With optB88-vdW//r²SCAN+rVV10, we obtain for the reaction MoO2Cl2 → MoO2Cl* + Cl* at a full inhibitor layer of bis(dimethylamino)dimethylsilane (bound by SiMe2(NMe2)2 → SiC6H17N2* + ½ H2; 2.0 per nm²), less one molecule per cell, on Mo (110), bare (supercell area of 1.54 nm²) (remark: not checked against measurements) an energy of the adsorbed products relative to the separated reactants of -5.02 eV.
With r²SCAN+rVV10//rev-vdW-DF2, we obtain for Al(CH$_{3}$)Cl* dissociation into AlCl* and CH$_{3}$* on Ru(0001) (remark: this method puts whole depositions too far uphill) a ΔE$_{rxn}$ (species adsorbed separately) of -0.38 eV.